Computed values

| Formula | Symmetry | System | Method | Remark | Result |
|---|---|---|---|---|---|
| KOsOCl4 | C2/m | +1.6% uniaxial strain along [010] | r2SCAN+D3(BJ) | doubtful: the k-mesh, or the interpolation on it, may be too coarse | net magnetization 0.1 μB/atom |
| SnZn4S3Se2 | Imm2 | - | DFT (LDA) | - | V/N 22 Å3/atom |
| CaAg6Sn2 | P4/mmm | - | rev-vdW-DF2 | - | calculated band gap 0.0 eV |
| Ta5V3 | P4/mmm | +2% (001) biaxial strain, out-of-plane dimension fixed | DFT (r2SCAN) | doubtful | E(ε) − E(0) 17.07 meV per atom |
| TaW3C2N2 | Cm | +1.6% uniaxial strain along [001], other dimensions held | DFT (r2SCAN) | - | mean nearest-neighbor separation 2.198 Å; shortest bond length from C to its first coordination sphere 2.197 Å; largest C–ligand distance in the first coordination shell 2.244 Å |
| Li2BaSiO4 | I-42m | -1% biaxial strain in the (100) plane | hybrid DFT (HSE06) | - | calculated lowest direct band-gap energy E_dir 6.551 eV; median photon energy of the optical transitions 12.74 eV |
| GeMnSe4 | C2/m | - | PBEsol+DMFT | - | largest lasting magnetic moment of any d shell in the paramagnetic regime 3.026 μ_B; largest instantaneous d-shell magnetic moment 3.285 μ_B |
| Ag2BaMnS4 | I222 | applied [001]–[100] shear of +0.75% | optB88-vdW | - | net magnetization 0.4 μB/atom |
| Nb2O9Pb3Ti | P-3m1 | constrained to the Ba3Nb2TiO9 lattice | DFT (PBEsol) | - | C33 209.9 GPa; C44 72.70 GPa; Poisson's ratio (Voigt–Reuss–Hill average) 0.355; longitudinal sound speed in the polycrystalline material 5.263 km s⁻¹; shear sound speed (polycrystalline) 2.495 km s⁻¹; Debye temperature ΘD from the average sound velocity 353.8 K |
| Au2Pd6V | C2/m | - | DFT (r2SCAN) | - | V/N 15 Å3/atom |
| Cu9Ni2Au | P4/mmm | on the lattice of Pd9Ni2Au | DFT (PBEsol) | - | mean nearest-neighbor separation 2.657 Å; average distance from the Cu site to its 12 nearest neighbors 2.715 Å |
| Si3Ta2 | C2/m | constrained to the Ta2Al3 lattice | DFT (PBEsol) | - | N(E) within ~0.2 eV of EF 0.350 states/eV per atom |
| CdMg2S2Se | R3m | - | hybrid DFT (HSE06) | - | calculated band gap 2.6 eV |
| HfSSe7Sn3 | Cm | ε_[010] = +1%, uniaxial | hybrid DFT (HSE06) | - | calculated lowest direct band-gap energy E_dir 0.999 eV |
| BiGeTe3 | R-3 | - | r2SCAN+D3(BJ) | - | V/N 34 Å3/atom |
| Cl4K2Pb | C2/m | +1.6% (001) biaxial strain, out-of-plane dimension fixed | hybrid DFT (HSE06) | - | calculated band gap 4.3 eV |